We ran DFT-PBEsol on the Σ5 (310)[001] symmetric tilt coincidence-site-lattice boundary in CsCl-type IrAl with Mn occupying the Ir site (one solute atom per 0.85 nm²) (remark: not checked against measurements) and found that its segregation energy at the most stable site, relative to a substitutional site in bulk IrAl (negative = favorable segregation) is 0.53 eV. We ran r2SCAN + a Boltzmann size-effect model on Heusler LiAg2In [Fm-3m] ((001) top surface, current along [110], single crystal with fully diffuse surfaces) (remark: not checked against measurements; its bulk resistivity comes from a calculation that missed its lab check) and found that its electrical resistivity as a 5 nm thin film at 295 K is 17.8 micro-ohm cm, its electrical resistivity as a 10 nm thin film at 295 K is 12.8 micro-ohm cm and its electrical resistivity as a 20 nm thin film at 295 K is 10.0 micro-ohm cm. We ran CCSD(T)//PBE0-D3(BJ) on the gas-phase reaction TeH(hmds) → Te + SiMe3(NHSiMe3) (hmds: bis(trimethylsilyl)amido) (remark: not checked against measurements; the products need a change of spin) and found that its ΔH^‡(298 K), single step is 135.0 kJ/mol. When the reaction Ta(NMe2)5 → Ta(NMe2)4* + NMe2* (Ta(NMe2)5 = pentakis(dimethylamido)tantalum) on bare Mo(110) (1.12 nm² cell) is calculated with RPBE//r2SCAN+rVV10 (remark: not checked against measurements), the reaction energy from the separated reactants to the adsorbed products, with the surface annealed is 0.55 eV.